Calculated properties

gas-phase Nb(CH₃)₃Cl₂···BH₃ adduct formed prior to ligand exchange to NbH(CH₃)₃Cl and BH₂Cl, singlet; ωB97X-D3(BJ); bond order (Mayer) of the additional C···B bonding interaction between the reactants: 1.02; Hirshfeld partial charge summed over the first reactant's atoms: 0.15 e